Q: What does r²SCAN give for Cu2S2SiTe [Imm2]?
A: The highest zone-centre vibration of the computed cell is 523.8 cm⁻¹.

Task: estimate the DFT-LDA result for BaO2 (barium peroxide) [Immm].
Answer: highest zone-centre vibration of the computed cell 906.3 cm⁻¹

Q: What does vdW-DF3-opt2 give for B2PN [Amm2]?
A: The highest zone-centre vibration of the computed cell is 1240 cm⁻¹.

Task: estimate the DFT-LDA result for CdLi2Se4Sn [I-42m].
Answer: highest zone-centre vibration of the computed cell 401.9 cm⁻¹

Task: estimate the r²SCAN result for Cl6CoCs2 [Fm-3m] (remark: doubtful: the cells may be in different spin or electronic states, so their differences needn't come from the stated change).
Answer: highest zone-centre vibration of the computed cell 314.9 cm⁻¹

Q: What does PET-OMAD-S+D3(BJ) (machine-learned potential) give for Bi3ScSe4Te2 [Cm]?
A: The highest zone-centre vibration of the computed cell is 229.8 cm⁻¹.

Task: estimate the r2SCAN+D3(BJ) result for Cl2FLa [R3m].
Answer: highest zone-centre vibration of the computed cell 370.2 cm⁻¹

Task: estimate the HSE result for In3Pd2Pt [P-3m1] (remark: doubtful: the cells may differ in a second way, such as a distortion that only some of them made, so their differences needn't come from the stated change).
Answer: highest zone-centre vibration of the computed cell 154.5 cm⁻¹

Task: estimate the GGA-PBEsol result for SnGe2Si6C [Cm].
Answer: highest zone-centre vibration of the computed cell 626.5 cm⁻¹ and energy of mixing from Ge3Si6C and Sn3Si6C in the Cm structure -31.36 meV/atom

Q: What does N12 give for Ba3As2 (barium arsenide) [P-3m1]?
A: The highest zone-centre vibration of the computed cell is 128.1 cm⁻¹.

Q: What does GGA-PBEsol give for CdMg2S3 [P3m1]?
A: The highest zone-centre vibration of the computed cell is 369.7 cm⁻¹.

Q: What does EAM (force field) give for 2H-elemental silver?
A: The highest zone-centre vibration of the computed cell is 166.5 cm⁻¹.